DFT results

- CH2CHCH2* on Ru(0001): rev-vdW-DF2 net Bader charge on the adsorbate -0.41 e, work function change on adsorption (one adsorbate per 1.02 nm²) -0.75 eV, highest harmonic wavenumber of the adsorbate 3063 cm-1
- Mo(N(CH3)2)4 adsorbed on Mo(110) precovered with 24.0 B per nm², 1.75 nm² cell: rev-vdW-DF2 (remark: the search may have missed a lower arrangement of the layer) net Bader charge on the adsorbate -0.16 e, work function change on adsorption -1.35 eV, highest harmonic wavenumber of the adsorbate 3081 cm-1